baddeleyite-type hafnium(IV) oxide, point defect Ni(i), charge +1, spin 1/2, about Ci symmetry, nucleus: Hf with 7 O at 2.04 to 2.25 Å, 3.78 Å from the atom with the most spin, mean of 2 alike / DD-PBE0 on HSE06 geometries (remark: hardly checked against measurements for such a metal; the isotropic part lacks core polarization) / isotropic hyperfine coupling constant of ¹⁷⁷Hf: 1.31 MHz / ¹⁷⁷Hf dipolar HFC A_dip (A∥ = A_iso + 2A_dip): 0.33 MHz